First-principles data

| crystal | symmetry | system | measured | method | remark | result |
|---|---|---|---|---|---|---|
| Cu3V | Pm-3m, no. 221 | - | - | PBEsol+DMFT | - | largest lasting magnetic moment of any d shell in the paramagnetic regime 3.013 Bohr magnetons; largest instantaneous d-shell magnetic moment 3.275 Bohr magnetons |
| L12 Co3Ti | - | biaxially strained by -3.6% in the (111) plane | - | GGA-PBEsol | doubtful: the cells may be in different spin or electronic states, so their differences needn't come from the stated change | energy relative to the unstrained structure 32.63 meV per atom; mean in-plane normal stress in the tension-positive convention -19.09 GPa |
| CaHfNa2Te4 | P2/m, no. 10 | - | - | GGA-PBEsol | - | lowest ω_opt(Γ) (< 0 if imaginary) 31.23 cm⁻¹ |
| AuBa2N | R-3m, no. 166 | - | - | HSE06 | - | calculated smallest valence-to-conduction band gap at the same k-point 1.264 eV; hole effective mass mh* harmonically averaged over directions 0.488 m_e |
| B2 MnPd | Pm-3m | +1% biaxial strain in the (110) plane | unstrained MnPd (CuAuI type, P4/mmm): ordered moment 4.4 μB (for Mn, 298 K, neutron diffraction) | r²SCAN | not the ground state | DOS within ~0.2 eV of EF 0.503 states/eV per atom; spin polarisation of the electronic states near the Fermi level -44.77 %; max. atomic spin moment ms 4.246 Bohr magnetons; energy relative to the unstrained structure 1.006 meV per atom; mean in-plane normal stress in the tension-positive convention 1.506 GPa |
| La4Sn3PbO4 | I4mm | - | - | MACE-MPA-0 (machine-learned potential) | - | formation energy from the elements -2.29 eV per atom |
| O4SiZn2 | I-42m, no. 121 | under 6 GPa pressure | - | PET-OMat-S+D3(BJ) (machine-learned potential) | - | average lattice thermal conductivity at 300 K 14.53 W m-1 K-1; lattice thermal conductivity perpendicular to the c axis at 300 K 13.06 W m-1 K-1; κph ∥ c at 300 K 17.45 W m-1 K-1; isotropic average of the lattice thermal conductivity tensor at 300 K in the absence of isotopic disorder 15.03 W m-1 K-1 |
| Sn | Pbam, no. 55 | - | Sn (β (white), I41/amd): density 7.31 g/cm³ (293 K) | r²SCAN | - | theoretical density 5.362 g/cm³; average nearest-neighbor distance 2.824 Å; lattice constant a 8.793 Å; b-axis lattice constant 14.37 Å; lattice parameter c 4.656 Å; ⟨d⟩ from the Sn site to its 4 NNs 2.847 Å |
| S7SeSn3Ti | R3m, no. 160 | - | - | optB88-vdW | - | calculated band gap 0.42 eV |
| BaO3Sn | Imma, no. 74 | - | BaO3Sn (cubic): band gap 2.95 eV (single crystal, indirect, undoped, optical absorption) | GGA-PBEsol | doubtful: the cell's symmetry or starting geometry may have kept it from a lower structure | calculated band gap 0.86 eV |
| K2CoF2Br2 | C2/m | -1% biaxial strain in the (001) plane | - | r²SCAN | - | max. atomic spin moment ms 2.554 Bohr magnetons |
| AgCuLa2 | Fm-3m, no. 225 | - | - | MACE-MPA-0 (machine-learned potential) | - | V/N 26.4 Å³/atom |